Computed values

| Formula | Space group | Case | Functional | Result |
|---|---|---|---|---|
| hexagonal antiperovskite Ba3NSb | P6_3/mmc, #194 | temperature: 300, doping: 20 | a constant relaxation time in r2SCAN with spin-orbit coupling | n-type Seebeck coefficient S (CRTA, n = 10²⁰ cm⁻³, T = 300 K) -109 μV/K; S (p-type, 10²⁰ cm⁻³, 300 K, constant τ) 71 μV/K |
| Ag3AsSe4 | I-42m, #121 | temperature: 300, bands: hse06, doping: 20 | Boltzmann transport at a constant relaxation time (r2SCAN's bands fitted to HSE06's, with spin-orbit coupling) | n-type Seebeck coefficient S (CRTA, n = 10²⁰ cm⁻³, T = 300 K) -45 μV/K; electron conductivity effective mass m*c (n = 10²⁰ cm⁻³, T = 300 K) 0.29 m0; Fermi surface complexity factor at room temperature for an electron concentration of 10²⁰ cm⁻³ 1.2; doping-optimized n-type power factor at room temperature for a 10 fs scattering time 1.1 μW/(cm K²); maximum n-type power factor along the best axis at room temperature (τ = 10 fs) 1.2 μW/(cm K²); n-type PF_best/PF_worst at room temperature and the optimal doping for the best axis 1.0 |
| Au2OsSc8 | C2/m, #12 | temperature: 300, doping: 20 | a constant relaxation time in r2SCAN with spin-orbit coupling | n-type Seebeck coefficient S (CRTA, n = 10²⁰ cm⁻³, T = 300 K) -28 μV/K; S (p-type, 10²⁰ cm⁻³, 300 K, constant τ) 36 μV/K |
| LiSbSr | Pnma, #62 | temperature: 300, doping: 20 | a constant relaxation time in r2SCAN with spin-orbit coupling | n-type Seebeck coefficient S (CRTA, n = 10²⁰ cm⁻³, T = 300 K) -118 μV/K; S (p-type, 10²⁰ cm⁻³, 300 K, constant τ) 72 μV/K |